First-principles data

| Crystal | System | Method | Remark | Result |
|---|---|---|---|---|
| Pca2_1 ZrO2 (110) slab in vacuum (8 cation layers) | bulk P along [001], H2O surface density of 5 per 37 Å² on each of the two faces | r2SCAN+rVV10 | not checked against measurements; some molecules are loosely bound and turn easily; sensitive to the arrangement of H | size of the vacuum-level shift from one face to the other 0.01 eV; ionization potential change ΔI compared with the bare slab (bulk valence band top to vacuum level, both faces averaged) -0.35 eV |
| the gas-phase dissociative ionization e⁻ + Sc(NH2) → Sc⁺ + NH2 + 2 e⁻ | - | B2GP-PLYP-D3(BJ)//ωB97X-D3(BJ) | not checked against measurements; spin-contaminated | 0 K thermochemical threshold energy 10.03 eV |
| amorphous In-Ga-Zn-O (In:Ga:Zn = 2:2:1) | O atom (bonded to 2 In, 1 Ga and 1 Zn at 1.90 to 2.25 Å), undefected host, quenched structure no. 1 | DFT (r2SCAN) | such values missed their lab check; a learned potential made the glass | electric quadrupole coupling constant C_Q of the O-17 nucleus -2.50 MHz; η (EFG) 0.53 |
| aqueous cleavage of the Hf-N bond of Hf(NH2)3-NHHf(NH2)3 (a cluster model of a nitrogen-rich nitride of Hf) by F⁻ | alternative path (not the lowest found) with the incoming ligand adding to the metal first, 3 extra explicit waters, 1 M etchant | ωB97M-V/C-PCM//B3LYP-D4 | this method missed its lab check; the metal has fewer neighbors than in many solids, so may react far more easily than its film; the metal may hold too few waters; ωB97M-V's barriers on metals are below measured ones; forms with a further bridge, which can be much lower, were left out | activation free energy at 25 °C (largest rise from the reactants or any earlier minimum) 22.7 kJ/mol |
| Cu(111) with adsorbed Ni(PF3)4 and no other surface species or termination layer | coverage 1.14 × 10¹⁴ cm⁻², molecular state | r2SCAN+rVV10 | at best metastable, as a reacted form is lower in r2SCAN+rVV10 | surface distortion energy 0.00 eV; E(adsorbate in adsorbed geometry) − E(relaxed free adsorbate) 0.01 eV; adsorbate-surface interaction energy E_int at the adsorbed geometry -0.68 eV; ΔE_c,nl on adsorption (nonlocal dispersion term) -0.57 eV |
| gaseous [LiI]2 | - | PBE0-D3(BJ) | - | magnitude of the dipole moment 0.00 D; energy of the highest occupied molecular orbital -7.09 eV; calculated frontier orbital energy gap 6.06 eV; zero-point correction 10.1 kJ/mol; molar entropy under standard conditions of pressure, 298 K 332 J/(mol K); harmonic wavenumber of the strongest infrared band 438 cm⁻¹ |
| gas-phase insertion reaction of SiCl2 with MoO2I2 giving MoO2(SiCl2I)I | - | transition-state theory with Eckart tunneling on ωB97M-V//ωB97X-D3(BJ) | this method missed its lab check on rates; a lower saddle may exist; overstated, as the saddle lies below the reactants; may be far slower at low pressure | log10 P_rxn (per collision, T = 100 °C, high-pressure limit) 0.0; log10 P_rxn (per collision, T = 200 °C, high-pressure limit) -0.1; log10 P_rxn (per collision, T = 300 °C, high-pressure limit) -0.6; log10 P_rxn (per collision, T = 400 °C, high-pressure limit) -1.4 |
| reaction Ru(Me-amd)* + H* → Ru* + HMe-amd* on Ru(10-15) | HMe-amd: N,N'-dimethylacetamidine, Me-amd: N,N'-dimethylacetamidinate | optB88-vdW//rev-vdW-DF2 | the same calculation in rev-vdW-DF2 missed its lab check; the saddle is only one stage's, and another may be higher; DFT didn't follow the whole path | E_a relative to separately adsorbed reactants 1.70 eV |